Computed values

Within harmonic transition-state theory on rev-vdW-DF2, the reaction cyclo[CH(O)CH2CH2CHCHCH2CH2CH]* + O* → cyclo[CCH2CH2CH(O)CHCH2CH2CH]* + OH* on Ru(0001) (remark: this method missed its lab check on barriers) is found to have a log10 of the forward rate constant in s⁻¹ (200 °C, per site at unit coverages) of 1.4, a log10 of the forward rate constant in s⁻¹ (300 °C, per site at unit coverages) of 3.5, a log10 of the forward rate constant in s⁻¹ (400 °C, per site at unit coverages) of 5.0 and a log10 of the backward rate constant in s⁻¹ (300 °C, per site at unit coverages) of 5.2.
The etch step (*Ge)2Si(OH)2 + H2O(g) → (*Ge)Si(OH)3 + *GeH (H2O breaking the Si-Ge back bond; once the site has reacted with 1 H2O) on H-covered Si0.5Ge0.5(100) surface (2×1, 1 H on each dimer atom) (at the Si that starts bonded to O at 1.64, O at 1.65, Ge at 2.38 and Ge at 2.39 Å, whose 2.38 Å bond breaks, 1.22 nm² cell) was studied in transition-state theory on rev-vdW-DF2//r2SCAN+rVV10 (remark: r2SCAN+rVV10 missed its lab check on barriers; one random arrangement of the alloy), where its log10 of the rate of crossing the barrier in s⁻¹ (from the gas at 1 Torr, per free site, 25 °C) equals -9.2, its log10 of the rate of crossing the barrier in s⁻¹ (from the gas at 1 Torr, per free site, 250 °C) equals -4.6, its log10 of the rate of crossing the barrier in s⁻¹ (from the gas at 1 Torr, per free site, 600 °C) equals -2.0, its log10 of the rate constant of crossing the barrier in s⁻¹ (from the adsorbed state, 25 °C) equals -5.8, its log10 of the rate constant of crossing the barrier in s⁻¹ (from the adsorbed state, 250 °C) equals 1.8 and its log10 of the rate constant of crossing the barrier in s⁻¹ (from the adsorbed state, 600 °C) equals 5.8.
Within DD-PBE0, interstitial F in a non-crystalline In-Ga-Zn mixed oxide (In:Ga:Zn = 2:1:3 by moles of metal) (at a site where it rests at charge -1 as a fluoride ion, with F bonded to Zn at 2.13 Å, Zn at 2.21 Å, In at 2.21 Å, Fermi level at the conduction band minimum, against ½F2) (remark: a learned potential made the glass; not checked against measurements; one site in one model) is found to have a formation energy (charge -1) of -3.51 eV.
wurtzite AlN with Mg on 25% of the cation sites and Ta on 12.5% of the cation sites ((0001) film at +2% biaxial strain, one quasi-random Al30Mg12Ta6N48 cell, uniform polarization reversal through the layered hexagonal structure) was studied in r2SCAN+rVV10 (remark: this method missed its lab check; real films switch at far lower fields), where its intrinsic coercive field from the path's steepest slope (forward) equals 11.6 MV/cm and its intrinsic coercive field from the path's steepest slope (backward) equals 10.4 MV/cm.